DFT results

Formula  Space group  Case  lab value  Method  Remark  Conduction-band effective mass [m₀]
zincblende zinc oxide  -  pressurized to 5 GPa  ZnO (wurtzite, P63mc) at ambient pressure: electron mass = 0.24 m_e  WC  -  0.12
zinc-blende AlP  F-43m  at 2 GPa  -  PBEsol  -  0.31
ordered AlAs₀.₅Sb₀.₅  P4̄m2  pressurized to 4 GPa  -  r2SCAN  -  0.22
ordered Sc₀.₅Al₀.₅N  R3m  -  -  LAK  doubtful: the k-points may have missed a band edge, or a crossing of bands  1.60
aluminum arsenide  -  -  electron mass = 0.71 m_e (zinc blende, density-of-states)  PBE  -  0.33
HfSiC₂  P3m1  uniaxial [11̄00] strain of +1%  -  PBEsol  -  0.33
fluorite cadmium fluoride  -  pressurized to 9 GPa  CdF2 (Fm-3m) at ambient pressure: electron mass = 0.4 m_e  r2SCAN  -  0.40
ordered Mg₀.₅Zn₀.₅O  P4/mmm  shear strain of +3% between the [001] and [100] directions  -  PBE+D3(BJ)  -  0.23
rutile tin dioxide  -  +2.25% (001) biaxial strain, out-of-plane dimension fixed  unstrained SnO2 (P42/mnm): electron mass = 0.3 m_e (density-of-states)  PBEsol  -  0.16
rubidium azide  P4/mmm  pressurized to 12 GPa  -  SCAN  -  0.56
cubic boron nitride  -  +2% (001) biaxial strain  -  RPBE  -  0.40
zinc-blende BeS  F-43m  -  -  LDA  -  0.36